According to r2SCAN+rVV10, MnCaBr5Cl in P1 (remark: doubtful) has a hole mass (harmonic mean over directions) of 1.785 m_e.
At the PBEsol level, WPtSrO6 in P312 shows a hole mass (harmonic mean over directions) of 1.567 m_e, a shear modulus (Hill average) of 38.72 GPa, a Young's modulus (Hill average) of 103.0 GPa, an elastic constant C11 of 193.8 GPa and an elastic constant C12 of 108.4 GPa.
According to r2SCAN, BaZrN2 in I-42d has a hole mass (harmonic mean over directions) of 0.889 m_e.
According to N12, KCuTe in Cmcm has a hole mass (harmonic mean over directions) of 1.010 m_e.
At the MS0 level, InB4P4Sb in I-4 shows a hole mass (harmonic mean over directions) of 0.533 m_e.
At the HLE16 level, Al4In3P6As in R3m shows a hole mass (harmonic mean over directions) of 0.411 m_e.
According to MS2, HgPbS2 in P3m1 has a hole mass (harmonic mean over directions) of 0.334 m_e.
At the SCAN level, YMgNO in P4/mmm (remark: doubtful) shows a hole mass (harmonic mean over directions) of 0.364 m_e.